When Mg$_{2}$Zn$_{2}$SeTe$_{3}$ (space group Pm, no. 6) is calculated with LDA, the direction-averaged hole mass m$_{h}$ (harmonic mean) is 0.262 m0.